Calculations on a perovskite-type CaTiO₃/CaZrO₃ superlattice with (111) interfaces (2 and 2 cation planes in turn, stress-free, space group Pc) with DD-PBE0 on r²SCAN+rVV10 geometries (remark: not checked against measurements) yield a theoretical band gap of 4.6 eV.
With LAK on r²SCAN geometries, we obtain for an O atom (bonded to 1 In, 1 Ga and 2 Zn; 2.68 Å from the defect) at an O vacancy with one H 2.3 Å away (charge -1; as H on metal; the missing O was bonded to 1 Ga and 3 Zn; the metals nearest to the vacant site are Ga at 1.5 Å, Zn at 1.7 Å, Zn at 1.7 Å, Zn at 2.6 Å and In at 3.4 Å) in amorphous multicomponent oxide with In, Ga and Zn cations in a mole ratio of 1:3:6 (remark: such values missed their lab check; a learned potential made the glass; metals trap two of the electrons, and in HSE06 such forms are almost never as stable as charge +1; the sign means little, as η is near 1) a quadrupole coupling C_Q of ¹⁷O of -2.75 MHz.
With r²SCAN ΔSCF on r²SCAN+rVV10 geometries, we obtain for a C atom (in C12H9Co2O6; bonded to O and Co, and to 3 Ru of the surface; one of 2 alike) of reacted dicobalt hexacarbonyl tert-butylacetylene (split into C12H9Co2O6 (on O and Ru) and H (on Ru)) on (2×2)-O/Ru(0001) (0.25 ML, hcp hollow) (coverage 0.57 per nm²) (remark: not checked against measurements; other products may be lower) a core-level C 1s binding-energy shift (relative to C bonded to O and Co in gaseous CCTBA, a mean over 6 such atoms, after adding the adsorbate-free surface's work function) of -2.71 eV, an initial-state part of the C 1s shift (relative to C bonded to O and Co in gaseous CCTBA, a mean over 6 such atoms, after adding the adsorbate-free surface's work function) of 0.38 eV and a final-state (screening) part of the C 1s shift (relative to C bonded to O and Co in gaseous CCTBA, a mean over 6 such atoms, after adding the adsorbate-free surface's work function) of -3.09 eV.
With DFT (r2SCAN), we obtain for a molecule of O₂ occupying an interstice in an amorphous oxide of In and Ga in the atomic ratio 1:5 (charge -2, as a peroxide ion, with O bonded to Ga at 2.01 Å, Ga at 2.01 Å, and O bonded to Ga at 1.96 Å, Ga at 2.08 Å) (remark: a learned potential made the glass) a O-O bond length of 1.476 Å, a highest harmonic wavenumber of the defect's atoms, with the host held of 857 cm-1 and a mean Bader charge of that O of -0.71 e.
With rev-vdW-DF2, we obtain for the reaction Si2H6* → 2 SiH3* on Si-terminated tetragonal WSi2(112) precovered with 12.9 O per nm² (1.24 nm² cell) (remark: this method missed its lab check on clean surfaces' barriers; the surface itself rearranges; may include a further rebuilding of the surface; only an estimate, as no saddle converged) an activation barrier from the adsorbed reactant of 3.05 eV, a reverse activation barrier from the separately adsorbed products of 2.97 eV and an energy of the transition state relative to the gas-phase reactant of 2.44 eV.
With rev-vdW-DF2, we obtain for the band of the bend of OH bonded to Hf and two La (the 3rd highest in wavenumber of 3 such; one mode per cell) at the reacting site after the step O-H* + HfCl4 → O-HfCl3* + HCl on La₂O₃(0001) (hexagonal, hydroxylated, 10.0 OH/nm²) (1.2 nm² cell) (remark: not checked against measurements; one of several forms of this termination; the product may have lower forms) an infrared intensity (per cell, field normal to the surface) of 25 km/mol.
With DD-PBE0 on HSE06 geometries, we obtain for the carbon-beryllium pair (CO–BeGa) in monoclinic gallium oxide (charge 0, spin 1/2, on the Ga site with 4 O at a mean 1.84 Å and the O site with 3 Ga at a mean 1.87 Å, about C1 symmetry, nucleus: Ga with 4 O at 1.81 to 2.01 Å, 2.83 Å from the atom with the most spin) (remark: this charge is never the stable one; the isotropic part lacks core polarization) an isotropic ⁶⁹Ga hyperfine coupling a of 87.4 MHz and an axial ⁶⁹Ga hyperfine coupling b (A∥ = a + 2b) of 5.99 MHz.
Calculations on the recoil ejection of Hf from the surface of amorphous HfO₂ (6.7 OH per nm²) after substitution of Cl for OH at 1.7 per nm² (kick along the outward normal to the Hf atom, which has 6 Hf-O and 1 Hf-Cl bonds to the surface and lies 3.57 Å below the highest atom, 1.19 nm² cell at 0 K, one trajectory after a recoil of 12.68 eV, the departing fragment being the kicked atoms with any ligands that hung on them, less any that have broken away) with r²SCAN molecular dynamics (remark: may be off, as the trajectory didn't conserve energy well; a learned potential made the glass) yield a kinetic energy of the departing fragment along the normal (at 14.8 fs) of 10.19 eV, a kinetic energy of the departing fragment along the normal (at 31.3 fs) of 6.20 eV, a kinetic energy of the departing fragment along the normal (at 53.8 fs) of 3.03 eV, a kinetic energy of the departing fragment along the normal (at 89.8 fs) of 1.12 eV, a kinetic energy of the departing fragment along the normal (at 151.3 fs) of 0.31 eV and a kinetic energy of the departing fragment along the normal (at 238.3 fs) of 0.60 eV.